At the r²SCAN level, Ni2MgP2 [I4/mmm] shows a mean interband ε2 from 800 to 2500 nm of 16.
According to r²SCAN, AlSc3C3 [Pmma] has a mean interband ε2 from 800 to 2500 nm of 22.
According to r²SCAN, ZrNi5Al2 [I4/mmm] has a mean interband ε2 from 800 to 2500 nm of 30.
According to r²SCAN, TiTmGe [P4/nmm] has a mean interband ε2 from 800 to 2500 nm of 19.
According to r²SCAN, AuMoTi2 [P4/mmm] has a mean interband ε2 from 800 to 2500 nm of 31.
According to r²SCAN, Y5NiPb3 [P63/mcm] has a mean interband ε2 from 800 to 2500 nm of 27.
According to r²SCAN, Ti6PdS12 [C2/m] has a mean interband ε2 from 800 to 2500 nm of 14.
According to r²SCAN, Pd5TlSb [P4/mmm] has a mean interband ε2 from 800 to 2500 nm of 51.
According to r²SCAN, LaTiRh2Al [I-4m2] has a mean interband ε2 from 800 to 2500 nm of 36.
According to r²SCAN, Au5Hf3 [P4/mmm] has a mean interband ε2 from 800 to 2500 nm of 29.
At the r²SCAN level, VPtS2 [P6_3/mmc] shows a mean interband ε2 from 800 to 2500 nm of 15.
According to r²SCAN, DyGa2 [P6/mmm] has a mean interband ε2 from 800 to 2500 nm of 9.9.
According to r²SCAN, Pd3NiLa2As4 [P-4m2] has a mean interband ε2 from 800 to 2500 nm of 33.
According to r²SCAN, WNb3Zr2 [R-3m] has a mean interband ε2 from 800 to 2500 nm of 44.
At the r²SCAN level, CaPtSn2 [P21/m] shows a mean interband ε2 from 800 to 2500 nm of 24.
According to r²SCAN, Nb2Ni3Pt4 [C2/m] has a mean interband ε2 from 800 to 2500 nm of 43.
According to r²SCAN, Zn5La2Ge [Cmcm] has a mean interband ε2 from 800 to 2500 nm of 34.
At the r²SCAN level, Y5Sc4Ir4 [I4/m] shows a mean interband ε2 from 800 to 2500 nm of 34.
At the r²SCAN level, Ti2Mo3Si4 [P21/c] shows a mean interband ε2 from 800 to 2500 nm of 47.
According to r²SCAN, Sn4ZnPt15 [P4/mmm] has a mean interband ε2 from 800 to 2500 nm of 28.
According to r²SCAN, IrSc3Ge3 [Cmcm] has a mean interband ε2 from 800 to 2500 nm of 27.
According to r²SCAN, Ru2Sc3 [I4/mmm] has a mean interband ε2 from 800 to 2500 nm of 25.
At the r²SCAN level, RhThP [P6_3/mmc] shows a mean interband ε2 from 800 to 2500 nm of 19.
At the r²SCAN level, MgNbRu2 [P4/mmm] shows a mean interband ε2 from 800 to 2500 nm of 17.